formula & symmetry & system & theory & result \\
\hline
(11-20) ordered Sn2.5Ge0.5C2 surface & R3m & d_slab = 3.7 Å & r2SCAN & electron affinity χ 4.2 eV \\
Ca12N4AsP3 & Pm & - & PBE & electron effective mass m* 0.46 m₀ \\